First-principles data

Q: What does PBE0-D3(BJ) give for the gas-phase reaction Cu(nacnac) → Cu + nacnac (nacnac: N,N'-dimethyl-2,4-pentanediiminato)?
A: The length of the Cu-N bond to the dissociating ligand before dissociation is 1.844 angstrom, the total Wiberg-Mayer bond order to the leaving ligand is 0.78, the net Bader charge on the leaving group in the reactant is -0.56 e and the electronic dissociation energy with fragments kept at their geometries in the reactant is 388 kJ/mol.

Task: estimate the PBE0-D3(BJ) result for the gas-phase reaction Cu(acac)(py) → Cu(acac) + pyridine (acac: acetylacetonato, py: pyridine).
Answer: length of the Cu-N bond to the dissociating ligand before dissociation 1.891 angstrom, total Wiberg-Mayer bond order to the leaving ligand 0.35, relaxed force constant of the breaking bond 168 N/m, net Bader charge on the leaving group in the reactant 0.10 e and electronic dissociation energy with fragments kept at their geometries in the reactant 170 kJ/mol

Q: What does PBE0-D3(BJ) give for the gas-phase reaction Cu(acac)(N2) → Cu(acac) + N2 (acac: acetylacetonato)?
A: The length of the Cu-N bond to the dissociating ligand before dissociation is 1.797 angstrom, the total Wiberg-Mayer bond order to the leaving ligand is 0.47, the relaxed force constant of the breaking bond is 199 N/m, the net Bader charge on the leaving group in the reactant is -0.13 e and the electronic dissociation energy with fragments kept at their geometries in the reactant is 103 kJ/mol.

Q: What does PBE0-D3(BJ) give for the gas-phase reaction Cu(nacnac)(N2) → Cu(nacnac) + N2 (nacnac: N,N'-dimethyl-2,4-pentanediiminato)?
A: The length of the Cu-N bond to the dissociating ligand before dissociation is 1.807 angstrom, the total Wiberg-Mayer bond order to the leaving ligand is 0.45, the relaxed force constant of the breaking bond is 182 N/m, the net Bader charge on the leaving group in the reactant is -0.18 e and the electronic dissociation energy with fragments kept at their geometries in the reactant is 94 kJ/mol.